Calculations on Zr6CuIn (Pm-3, No. 200) with SCAN+rVV10 yield a N(E) within ~0.2 eV of E_F of 0.863 states/eV per atom.
Calculations on CaLaPdZn2 (Imm2, No. 44) (-1.2% biaxial strain in the (100) plane) with DFT (PBEsol) yield a N(E) within ~0.2 eV of E_F of 0.651 states/eV per atom, an E_strain of 2.131 meV per atom and a half-trace of the in-plane stress tensor (compression negative) of -1.416 GPa.
Calculations on PdAg3 (I4/mmm, No. 139) with r2SCAN meta-GGA yield a theoretical density of 10.76 g/cm3, a mean NN distance of 2.850 angstrom, an a of 4.088 angstrom, a lattice parameter c of 7.946 angstrom and a min. NN distance for Pd of 2.850 angstrom.
With r2SCAN meta-GGA, we obtain for BaSrMg2SeS3 (Pmm2, No. 25) an electron effective mass of 0.48 m_e.
Calculations on SnC (P42/mnm, No. 136) (-0.5% uniaxial strain along [001]) with DFT (PBEsol) (remark: without LO-TO splitting) yield a top zone-centre optical mode of 686 cm⁻¹.
Calculations on CuAl2-type In2Cu (I4/mcm, No. 140) with r2SCAN meta-GGA yield a lowest ω_opt(Γ) (< 0 if imaginary) of 68.69 cm⁻¹.
With HSE06 hybrid DFT, we obtain for InScGaAl2N5 (Cm, No. 8) an E_form of -0.98 eV atom⁻¹.
Calculations on ScHfAuZn (P4mm) with PET-OMAD-S (machine-learned potential) yield a Hill shear modulus of 38.53 GPa, a Young's modulus (Voigt–Reuss–Hill average) of 103.4 GPa, an elastic modulus C11 of 129.9 GPa, an elastic modulus C12 of 96.15 GPa, an elastic modulus C13 of 97.99 GPa and an elastic modulus C33 of 134.8 GPa.
With MS2, we obtain for KNaZnTe2 (I-4m2, No. 119) an E_form of -0.71 eV atom⁻¹.
With HSE06 hybrid DFT, we obtain for PdCoO2 delafossite (+1.5% uniaxial strain along [1-100]) a lowest ω_opt(Γ) (< 0 if imaginary) of 171.4 cm⁻¹.
With DFT (PBEsol), we obtain for Ta2CoAl3 (R-3m, No. 166) (at 10 GPa) a room-temperature resistivity of 30.3 micro-ohm cm.
With rev-vdW-DF2, we obtain for ScHfZr3 (Cm, No. 8) a N(E) within ~0.4 eV of E_F of 1.410 states/eV per atom and a formation energy referenced to the I4/m phases of ScZr4 and ScHf4 of -8.215 meV per atom.